Calculated properties

RPBE gives a regular germanium-germanium bond near the interface of GeO2 with (001) germanium (structural model 2) (0.0 Å into the Ge from interface 1, total charge 0, reaction: Ge-Ge + HF → Ge-F + H-Ge) (remark: one path at one site in one model; may include a change elsewhere in the stack; the products have a lower arrangement; not checked against measurements) an energy of the final state relative to the neutral site alone and HF in the gas of 1.04 eV. DFT-HSE06 predicts that a regular Si-Ge bond near the interface of SiO2 on Ge(001) (0.2 Å into the amorphous SiO2 from interface 2, total charge 0, reaction: Si-Ge + HF → Si-F + H-Ge) (remark: one path at one site in one model; an end point may not be fully relaxed; not checked against measurements) has an energy of the final state relative to the neutral site alone and HF in the gas of -0.35 eV.